{"compound": "In5P2As2Sb(100) surface", "space_group": "Imm2", "system": "t_film = 6.6 Å", "method": "DFT (PBE)", "⟨d_NN⟩ [Å]": 2.628, "slab thickness between the outermost nuclei [Å]": 5.280, "minimum distance between any two atoms [Å]": 2.549}